First-principles data

r2SCAN+rVV10 with HSE06 band edges run on Pt(100)/YNiSb(110) interface, fit 3 (remark: this method failed a lab check: a barrier's change between two metals on one substrate) finished: electron Schottky barrier = 0.176 eV, hole Schottky barrier = 0.225 eV
r2SCAN with HSE06 band edges run on Zn on InP(001) (remark: this method failed a lab check: a barrier's change between two contacts on one III–V crystal; this method failed a lab check: a barrier's change between two nitrides or other such compounds on Si or Ge) finished: electron Schottky barrier = 0.299 eV, hole Schottky barrier = 1.04 eV
r2SCAN+rVV10 with HSE06 band edges run on InBi(001)/Si3Ge(110) [diamond structure (100)] interface (remark: this method failed a lab check: a barrier's change between two metals on one substrate) finished: electron Schottky barrier = 0.438 eV, hole Schottky barrier = 0.387 eV
r2SCAN+rVV10 with HSE06 band edges run on PrHg(100)/cubic SrZrO3(100) interface (remark: this method failed a lab check: a barrier's change between two metals on one substrate; 4f levels left out) finished: electron Schottky barrier = 0.618 eV, hole Schottky barrier = 4.23 eV
r2SCAN+rVV10 with HSE06 band edges run on TiS3 monolayer on a Pt(111) electrode (remark: this method failed a lab check: a barrier's change between two contacts, against spectra) finished: electron Schottky barrier = 0.211 eV, hole Schottky barrier = 0.904 eV
r2SCAN with HSE06 band edges run on Zr2Si on Ge(111) finished: electron Schottky barrier = 0.538 eV, hole Schottky barrier = 0.115 eV
r2SCAN+rVV10 with HSE06 band edges run on Ru4Si3(010)/SrZnF4(001) interface (remark: this method failed a lab check: a barrier's change between two metals on one substrate) finished: electron Schottky barrier = 1.89 eV, hole Schottky barrier = 5.77 eV
r2SCAN+rVV10 with HSE06 band edges run on TiB2(10-12)/Cu2ZnGeTe4(001) interface (remark: this method failed a lab check: a barrier's change between two metals on one substrate) finished: electron Schottky barrier = 0.121 eV, hole Schottky barrier = 0.269 eV
r2SCAN+rVV10 with HSE06 band edges run on TaSb2(001)/BaAl2O4(0001) interface (remark: this method failed a lab check: a barrier's change between two metals on one substrate) finished: electron Schottky barrier = 1.34 eV, hole Schottky barrier = 4.30 eV
r2SCAN+rVV10 with HSE06 band edges run on tetragonal MoO2(100)/BAs(110) interface (remark: this method failed a lab check: a barrier's change between two metals on one substrate) finished: electron Schottky barrier = 1.41 eV, hole Schottky barrier = 0.345 eV
r2SCAN+rVV10 with HSE06 band edges run on Nb3Ge(111)/Cu2CdSiS4(010) interface (remark: this method failed a lab check: a barrier's change between two metals on one substrate) finished: electron Schottky barrier = 1.08 eV, hole Schottky barrier = 1.27 eV
r2SCAN+rVV10 with HSE06 band edges run on LiPb(10-11)/LaVO4(001) interface (remark: this method failed a lab check: a barrier's change between two metals on one substrate) finished: electron Schottky barrier = 0.601 eV, hole Schottky barrier = 4.52 eV